Computed values

formula	symmetry	functional	W spin magnetic moment ms [μB]
WTe2	Pmn21	LDA	0.00